Calculations on La$_{2}$Zn$_{7}$Ag [Amm2] with PET-OMat-S (machine-learned potential) yield a formation enthalpy of -0.30 eV/atom.